Calculated properties

- electron-impact cracking of CH2FCH2F gas to CH2FCHF⁺ + H + 2e⁻, parent molecule: 1,2-difluoroethane: CCSD(T)//ωB97X-D3(BJ) thermochemical reaction threshold ΔE(0 K) 12.75 eV
- oxygen vacancy near the SiO2/Si(001) interface, layer: amorphous SiO2, distance from interface 2: 0.6 Å, bonded atoms: 2 Si: TASK (remark: one site in one model; one charge is only metastable; the same calculation in HSE06 missed its lab check) thermodynamic transition level ε(+2/+1) relative to the Si valence band maximum -0.57 eV, thermodynamic transition level ε(+2/0) relative to the Si valence band maximum -1.46 eV, thermodynamic transition level ε(+1/0) relative to the Si valence band maximum -2.35 eV
- breakup of surface-bound RhCl(PF3) into adsorbed RhCl and PF3 fragments on the (111) face of rhodium already carrying 2.0 CN per square nanometer, simulation cell of 1.01 nm² in the surface plane: harmonic transition-state theory on r²SCAN+rVV10//rev-vdW-DF2 (remark: the same calculation in rev-vdW-DF2 missed its lab check on clean surfaces' barriers; the barrier may be too high, as the path starts above the reactants' lowest state; the slab's lower magnetic state isn't used) log10 of the forward rate constant in s⁻¹ at 200 °C 1.5, log10 of the forward rate constant in s⁻¹ at 300 °C 3.6, log10 of the forward rate constant in s⁻¹ at 400 °C 5.0, log₁₀(k_−1/s⁻¹), reverse step, per site with θ = 1 for each reacting adsorbate, T = 300 °C 0.0
- amorphous TiO2 film surface with an areal OH density of 4.1/nm², HfCl4 adsorbed on a full inhibitor layer of trimethoxy(propyl)silane (bound by Si(nPr)(OMe)3 + H* → SiC5H13O2* + CH4O; 2.0 per nm²), less one molecule per cell,, supercell area 1.46 nm², p_gas = 10 Pa: transition-state theory on HSE06-D3(BJ)//r²SCAN+rVV10 (remark: not checked against measurements; one patch of a glass that a learned potential made; with estimated vibrations) log₁₀ of the equilibrium fractional surface coverage of the undissociated molecule at 250 °C, reactions excluded 0.0
- alpha-Al2O3 (#167), V(Al)–Ge(Al) complex, charge -1, spin 1/2, about C1 symmetry, nucleus: O with 3 Al at 1.77 to 1.84 Å, 2.7 Å from the atom with the most spin: r²SCAN on HSE06 geometries (remark: in a test radical the isotropic part was over 25% off the all-electron value) Fermi contact hyperfine coupling a_iso of ¹⁷O -6.17 MHz, A_dip(¹⁷O) (A∥ = A_iso + 2A_dip) -6.51 MHz
- gas-phase reaction Si(NHiPr)(NMe2)3 → Si(NH2)(NMe2)3 + propene: transition-state theory on r²SCAN-D4//PBE0-D3(BJ) (remark: not checked against measurements) log10 of the high-pressure-limit rate constant in s⁻¹ at 200 °C -18.4, log10 of the high-pressure-limit rate constant in s⁻¹ at 300 °C -12.8, log10 of the high-pressure-limit rate constant in s⁻¹ at 400 °C -8.9
- isolated system of one neutral boron atom and one neutral germanium atom, lowest-energy electronic solution found, vs. two non-interacting atoms: scalar-relativistic LDA (remark: not checked against measurements) interaction energy at a separation of 0.1 Å 11152.5 eV, interaction energy at a separation of 0.125 Å 7728.9 eV, interaction energy at a separation of 0.15 Å 5585.5 eV, interaction energy at a separation of 0.2 Å 3167.9 eV, interaction energy at a separation of 0.25 Å 1962.9 eV, interaction energy at a separation of 0.3 Å 1309.4 eV
- H/Si(110) at a coverage of one H on every top-layer Si atom, etch step (*Si)(*SiH)2SiH + HF(g) + H2O(g) → (*SiH)2SiHF + *SiH + H2O(g) (HF breaking the Si-Si back bond, with H2O as the proton's relay), periodic slab with a lateral area of 1.25 nm²: r²SCAN+rVV10 (remark: the saddle covers only part of the step) lower limit on the imaginary-mode frequency νi at the saddle point 314 cm-1
- dimer-reconstructed Si0.5Ge0.5(100) bearing OH on Si and H on Ge in all dimers, in an alternating left-right pattern along the row, Cl atom (in Cl3Hf; bonded to Hf; accepting an H bond from O; one of 3 alike) of the adsorbed product of the step O-H* + HfCl4 → O-HfCl3* + HCl, at a coverage of 0.82/nm²: PBEsol ΔSCF on r²SCAN+rVV10 geometries (remark: not checked against measurements; one random arrangement of the alloy; the product may have lower forms) Cl 2p3/2 XPS chemical shift referenced to the Cl atom bonded to Hf in the free HfCl4 molecule -1.72 eV
- gaseous InBrI, name: bromoiodoindium: B2GP-PLYP-D3(BJ)//ωB97X-D3(BJ) (remark: not checked against measurements; probably a little low, as the bonds to iodine come out too short) E(neutral) − E(anion) with both at the neutral equilibrium geometry 2.65 eV, first VDE of the corresponding monoanion 3.54 eV
- activated complex of the bimolecular gas-phase abstraction in which BCl3 and CH3 react to form BCl2 and CH3Cl, on the doublet surface: ωB97X-D3(BJ) r_B–Cl (breaking bond) 1.83 angstrom, MBO(B–Cl) for the breaking bond 0.99, incipient C–Cl bond distance 1.88 angstrom, MBO of the forming C–Cl bond 0.74
- rs-MgO (16-f.u. supercell, 6 Mg replaced with Be), single stress-free SQS cell, P1: r²SCAN+rVV10 (remark: not checked against measurements; the rock-salt cell is probably only metastable; the rock-salt cell is far from its ideal form) average length of the bonds to magnesium 2.041 angstrom, shortest nearest-neighbour bond length at Mg sites 1.916 angstrom, effective coordination number of Mg 5, maximum Mg displacement from the ideal position 0.51 angstrom, average length of the bonds to beryllium 1.601 angstrom, shortest nearest-neighbour bond length at Be sites 1.475 angstrom
- silicon oxycarbide (amorphous, 9 at% C, 0 at% H, model formula Si42C10O64), one Xe atom, guest in the most stable position of one cell, its centre 3.46 Å from the nearest atom of the empty glass, nearest guest–host pair Xe–O at 3.49 Å: PBE0-D3(BJ) on r²SCAN+rVV10 geometries (remark: not checked against measurements; the glass is a bond-switching model) solution energy E_sol (gas-phase reference, negative = bound) -0.47 eV
- SiN:H (amorphous, H content 20 at.%, model Si44N62H26), one CH4 molecule, most stable location in one simulation box, center-to-nearest-atom distance in undisturbed glass: 3.08 Å, shortest H···H contact: 2.53 Å: r²SCAN+rVV10 (remark: not checked against measurements; the glass is a bond-switching model) solution energy E_sol (gas-phase reference, negative = bound) -0.40 eV, E_sol(with ZPE) − E_sol(without ZPE) 0.03 eV
- gaseous Rh(Me-amd)2, name: bis(N,N'-dimethylacetamidinato)rhodium: ωB97X-D3(BJ) distance from the rhodium centre to a ligand nitrogen atom 2.034 angstrom, smallest nitrogen–rhodium–nitrogen angle 64 °, maximum N-Rh-N angle 180 °
- polar orthorhombic (Pca21) Hf0.5Zr0.5O2 with Er on 6.25% of the cation sites and compensating vacancies on 1.56% of the O sites, stress-free, one quasi-random Hf15Zr15Er2O63 cell: PBEsol (remark: not checked against measurements) arithmetic mean of the Voigt and Reuss bulk moduli 209 GPa, VRH shear modulus 100 GPa
- Al (#225), interstitial H paired with Ru substituting for Al, supercell, N_sites = 108: r2SCAN (remark: not checked against measurements; only an order of magnitude, with no vibrational entropy) base-10 logarithm of the mass-action constant for pair formation at 100 °C (dilute solution, concentrations per host atom) 2.2, base-10 logarithm of the mass-action constant for pair formation at 400 °C (dilute solution, concentrations per host atom) 1.7
- the reaction NbH2(Cp)* → NbH(Cp)* + H* on Si-terminated NbSi2(10-12): harmonic transition-state theory on RPBE//rev-vdW-DF2 (remark: the surface itself rearranges) log10 of the forward rate constant in s⁻¹ at 200 °C 12.7, log10 of the forward rate constant in s⁻¹ at 300 °C 12.8, log10 of the forward rate constant in s⁻¹ at 400 °C 12.8
- Au adatom on a freestanding 1T-phase SnSe2 monolayer: HSE06 (remark: such sites, shapes and spins missed their lab check) total spin moment, charge state +1 0.0 μB, nearest-neighbor Au–Se distance in charge state +1 2.42 angstrom, elevation of the gold atom above the sheet's outer plane of atoms with charge +1 0.43 angstrom, Bader net charge on gold in charge state +1 -0.06 e, total spin moment, charge state 0 1 μB, nearest-neighbor Au–Se distance in charge state 0 2.51 angstrom
- Pd (#225), γ-line for a rigid shift of 1/6[11-2] on the (111) plane, 3% out-of-plane tensile strain, with work against the resulting constant stress counted in the energy: LDA on r²SCAN geometries (remark: not checked against measurements) γus (normal relaxation only) 211 mJ/m², γ-surface energy at the full slip vector, atoms relaxed only perpendicular to the slip plane 147 mJ/m²
- Pca2_1 HfO2 (001) slab in vacuum (6 cation layers), c as polar axis, both surfaces F-substituted, each with 1 × (2 F for one O) per 26 Å², P+ and P− faces as cut: PBEsol on r²SCAN+rVV10 geometries (remark: not checked against measurements) parent-crystal ΔE vs. bulk monoclinic (P21/c) 60.0 meV per cation
- the gas-phase reaction IrCp(CO)(PMe3) → IrCp(CO) + PMe3: PBE0-D3(BJ) Ir-P internuclear distance to the outgoing ligand in the undissociated reactant 2.219 angstrom, summed Wiberg-Mayer bond order to the departing ligand 0.76, inverse compliance constant of the breaking bond 272 N/m, atoms-in-molecules (AIM) charge on the leaving ligand in the reactant 0.36 e, vertical electronic dissociation energy (unrelaxed fragments) 330 kJ/mol
- amorphous ternary oxide containing indium and zinc in a mole ratio of 2 to 1, In atom (bonded to 6 O; 2.68 Å from the defect) at interstitial H (charge +1; as a hydroxyl; nearest metals Zn at 2.4 Å, In at 2.7 Å, In at 2.7 Å, Zn at 2.8 Å and In at 2.9 Å): r2SCAN (remark: not checked against measurements; a learned potential made the glass; includes a lasting rearrangement of the glass; without the cell's charged background, about 0.2 eV higher per unit of positive charge; with the core hole its sign may differ) initial-state ΔBE(In 1s) vs. the In mean in the defect-free film -0.04 eV, In 1s BE shift (initial state only, same atom, defective minus pristine) -0.01 eV
- intermetallic Al3Ti (#139), free-standing (112) nanofilm (thickness 1.14 nm), D022 structure, 5 atomic layers, 300 K, current along [11-1]: PBEsol on rescaled r²SCAN geometries (remark: not checked against measurements; functionals differ widely on its moments) Sharvin conductance per unit width 6.88 G₀/nm, ballistic electrical conductance divided by cross-section area 0.467 ×10¹⁵ S/m², ballistic G/A as a fraction of the bulk value 0.909, CRTA conductivity divided by the bulk value at identical τ 0.591